First-principles data

compound, symmetry, functional, formation energy [eV/atom]
Sr3La4O9, #146, MACE-MPA-0 (machine-learned potential), -3.24